formula  symmetry  system  method  result
Cr2Co  Fd-3m  -1.5% biaxial strain in the (111) plane  mBEEF  energy relative to the unstrained cell 6.730 meV/atom; mean in-plane stress, positive in tension -6.578 GPa
wurtzite gallium phosphide  #186  -1.5% (11-20) biaxial strain  PET-MAD-S 1.6 (machine-learned potential)  energy relative to the unstrained cell 5.005 meV/atom; mean in-plane stress, positive in tension -2.700 GPa
Au2BrI  P-421m  +1% uniaxial strain along [110], other dimensions held  rVV10  energy relative to the unstrained cell 0.272 meV/atom; uniaxial stress, positive in tension 0.278 GPa
zinc-blende ZnSe  #216  +3% [111] uniaxial strain, lateral dimensions fixed  PET-MAD-S 1.6 (machine-learned potential)  energy relative to the unstrained cell 6.769 meV/atom; uniaxial stress, positive in tension 3.167 GPa
ScGaN2  #8  uniaxial strain ε = -1% along [010]  r2SCAN  energy relative to the unstrained cell 0.778 meV/atom; uniaxial stress, positive in tension -2.043 GPa
RbBrF2  #194  -2% (0001) biaxial strain  PBEsol  energy relative to the unstrained cell 1.401 meV/atom; mean in-plane stress, positive in tension -0.372 GPa
In4BiSb3  #215  +2.4% [001] uniaxial strain, lateral dimensions fixed  r2SCAN  energy relative to the unstrained cell 3.700 meV/atom; uniaxial stress, positive in tension 1.380 GPa
Ge3Si6C  #8  +3% [001] uniaxial strain, lateral dimensions fixed  PBEsol  energy relative to the unstrained cell 10.50 meV/atom; uniaxial stress, positive in tension 5.875 GPa
delafossite LaCuO2  R-3m  +2.4% biaxial strain in the (0001) plane, other dimensions held  r²SCAN+D3(BJ)-ATM+SOC  energy relative to the unstrained cell 14.42 meV/atom; mean in-plane stress, positive in tension 5.091 GPa
Ti6Nb2VZn3  #65  +1.2% (001) biaxial strain  PET-OMat-S (machine-learned potential)  energy relative to the unstrained cell 0.969 meV/atom; mean in-plane stress, positive in tension 0.784 GPa
wurtzite indium arsenide  #186  uniaxial strain ε = +1.6% along [0001]  rev-vdW-DF2  energy relative to the unstrained cell 1.991 meV/atom; uniaxial stress, positive in tension 1.369 GPa
cubic cadmium telluride  -  strained +1.5% in shear between [110] and [001]  PBEsol  energy relative to the unstrained cell 0.476 meV/atom; shear stress 0.296 GPa
MgInGaO4  #160  -2% (0001) biaxial strain  SevenNet-l3i5 (machine-learned potential)  energy relative to the unstrained cell 7.515 meV/atom; mean in-plane stress, positive in tension -5.150 GPa
Na2BeGeSe3S  P1  +0.75% biaxial strain in the (001) plane  PET-OMat-S (machine-learned potential)  energy relative to the unstrained cell 0.557 meV/atom; mean in-plane stress, positive in tension 0.515 GPa
PMCA CZTS  -  -3.6% (001) biaxial strain  r2SCAN  energy relative to the unstrained cell 15.36 meV/atom; mean in-plane stress, positive in tension -3.560 GPa
SiGe  #38  strained +3% in shear between [100] and [001]  revTPSS  energy relative to the unstrained cell 4.064 meV/atom; shear stress 2.054 GPa